Crystal & System & Functional & Remark & Core-level Si 2p3/2 binding-energy shift (relative to Si bonded to 4 Cl in gaseous SiCl4) [eV] & Initial-state part of the Si 2p3/2 shift (relative to Si bonded to 4 Cl in gaseous SiCl4) [eV] & Final-state (screening) part of the Si 2p3/2 shift (relative to Si bonded to 4 Cl in gaseous SiCl4) [eV] \\
\hline
bare (001) surface of monoclinic HfO2 & Si atom (bonded to 4 Cl, and to 2 O of the surface) of intact adsorbed SiCl4, coverage 0.95 per nm² & r2SCAN ΔSCF on r2SCAN+rVV10 geometries & not checked against measurements; the surface is metastable, as it has a lower form; at best metastable, as a reacted form is lower & -2.19 & -0.76 & -1.43 \\